DFT results

amorphous InGaZnO4 of low density (5.53 g/cm³), H atom (neighbours Zn at 1.69 Å (which has 4 O), In at 2.43 Å (4 O); nearest O at 2.27 and 2.60 Å) with the most spin in its sphere at interstitial H (charge 0; as H on metal; nearest metals Zn at 1.7 Å, In at 2.4 Å, Zn at 2.7 Å, Zn at 3.0 Å and Zn at 3.8 Å) by LAK on r2SCAN geometries (remark: a learned potential made the glass; the structure isn't a minimum in HSE06; this form is never the stable one in HSE06) -> net s spin on the atom (in its PAW sphere) 0.214 electrons